Simulation summary

Calculations on Au3BS3 (space group P-3m1) with r²SCAN+rVV10 yield a volume of 25.9 Å³/atom.
With r²SCAN, we obtain for a (100)-oriented surface of NiCu3Be4 (space group I4/mmm) (ISPIN = 1) a work function of 5.12 eV.
With r²SCAN, we obtain for Ca7Si16O39 (space group R-3) a density of 2.34 g/cm³, an energy above competing phases of 82 meV/atom and a cohesive energy of 6.31 eV/atom.
Calculations on ScAl4 (space group Cmmm) with r²SCAN yield a net moment of 0.00 μB/atom.
Calculations on a (111)-oriented surface of Cu2ZnGaAlSe5 (space group P1) with r²SCAN yield a surface energy of 0.45 J/m2.
With GGA-PBEsol, we obtain for In2Ga3O6N (space group R3m) (temperature: 300) a lattice thermal conductivity along c at 300 K by the Boltzmann equation in PBEsol of 13.39 W/(m K).
With GGA-PBEsol, we obtain for Sc3B4Se (space group R-3m) a volume of 11.9 Å³/atom.
Calculations on Li2MgGa (space group R-3m) with r²SCAN yield a width of the hyperbolic range of photon energy of 0.00 eV, a chroma C* of 11, a lightness L* of 76, a redness a* of 0.00, a yellowness b* of -11 and a least plasma energy over polarisations of 5.61 eV.
Calculations on hP12-WB2 (space group P63/mmc) with r²SCAN, intrinsic part, bands filled at 300 K yield a spin Hall conductivity in r2SCAN with the spin along its own flow of 45 ħ/e S/cm and a spin Hall conductivity in r2SCAN of -149 ħ/e S/cm.
With r²SCAN, we obtain for Au3TiTa3O11 (space group R-3c) a density of 10.38 g/cm³, an energy above competing phases of 107 meV/atom and a cohesive energy of 6.16 eV/atom.
Calculations on Ba4Pt (space group Cmmm) with r²SCAN+rVV10 yield an energy of formation of -0.43 eV/atom.
Calculations on GaHf4Ge3Te4 (space group P-42m) with r²SCAN yield a shear modulus of 33 GPa and a Young's modulus of 78 GPa.
With HSE, we obtain for Be2Si9S20 (space group P-42m) an energy of formation of -0.77 eV/atom.
With r²SCAN, we obtain for V6RhGa (space group Pm-3) (spin-orbit: if heavy) a logarithmic mean energy of the phonons that couple in r2SCAN, with any correction for spin-orbit coupling of 23.7 meV, a London penetration depth without defects in r2SCAN, with any correction for spin-orbit coupling of 90 nm, a coherence length without defects of 22 nm, a spread of the superconducting gap over the Fermi surface in r2SCAN, with any correction for spin-orbit coupling of 48 % and a product of λ and the phonons' mean square energy in r2SCAN, with any correction for spin-orbit coupling of 468 meV².
With Eliashberg theory (on r²SCAN's linear response, with PBEsol's spin-orbit correction), we obtain for HfNb2C3 (space group P4/nmm) (spin-orbit: if heavy) a superconducting temperature by isotropic Eliashberg theory of 14.0 K, a superconducting temperature by anisotropic Eliashberg theory in r2SCAN, with any correction for spin-orbit coupling of 15.0 K, an electron-phonon coupling λ of 0.99, a logarithmic mean energy of the phonons that couple in r2SCAN, with any correction for spin-orbit coupling of 22.2 meV, a Sommerfeld coefficient γ in r2SCAN, with any correction for spin-orbit coupling of 8.34 mJ/(mol K²) and a London penetration depth without defects of 46 nm.
Calculations on Ba3PtS2 (space group I4/mmm) with r²SCAN yield a density of 5.64 g/cm³, an energy above competing phases of 50 meV/atom and a cohesive energy of 4.82 eV/atom.
Calculations on LiTiO2 (space group Fddd) with r²SCAN+U yield an energy of formation of -2.85 eV/atom.
With r²SCAN, we obtain for Sc2RuN (space group I4mm) a bulk modulus of 167 GPa.
Calculations on a (010)-oriented surface of Ta2SiTe4 (space group P-1) with r²SCAN+rVV10 yield an ionization energy of 4.40 eV.
Calculations on ordered Ga0.25Al0.75As (space group Pmn2_1) with HSE yield a net moment of 0.00 μB/atom.
With PBEsol, with HSE06's band energies, we obtain for CsNdO2 (space group P6_3/mmc) (carriers: electrons) an acoustic phonons' share of the electrons' resistance, to the nearest 5% of 0.00 % and an electrons' density-of-states mass on HSE06's bands of 1.18 mₑ.
Calculations on a (10-1)-oriented surface of CaLuTaN3 (space group C2/m) with r²SCAN yield a surface energy of 1.16 J/m2.
Calculations on a (10-10)-oriented surface of tungsten trioxide (space group P6) with r²SCAN yield an ionization energy of 8.13 eV.
Calculations on LiBeP (space group Pnma) with TASK yield a computed excess of the least direct gap over the band gap in TASK of 0.70 eV.